Simulation summary

monoclinic Rb2Au5In3 [C2/m] by DFT-r2SCAN => shear modulus μ 13 GPa, modulus of elasticity 34.9 GPa
orthorhombic YNi5Zn7 [Imm2] by DFT-r2SCAN => shear modulus μ 55 GPa, modulus of elasticity 145 GPa
cubic Mg6VO8 [Fm-3m] by r2SCAN+U => shear modulus μ 95 GPa, modulus of elasticity 235 GPa
rhombohedral LuBi3O6 [R-3] by DFT-r2SCAN => shear modulus μ 35 GPa, modulus of elasticity 87 GPa
AcTaO4 [I41/a] by DFT-r2SCAN => shear modulus μ 32 GPa, modulus of elasticity 88 GPa
Ba2ZnP2 [Ibam] by r2SCAN+rVV10 => shear modulus μ 23 GPa, modulus of elasticity 59 GPa
spinel MgTi2O4 by DFT-PBEsol => shear modulus μ 57 GPa, modulus of elasticity 155 GPa
Ag2ZnSiTe4 [I-4] by r2SCAN+rVV10 => shear modulus μ 17 GPa, modulus of elasticity 46 GPa